DFT results

C2H3CuN4S in P21/c; r2SCAN+rVV10; calculated Eg (direct) 2.52 eV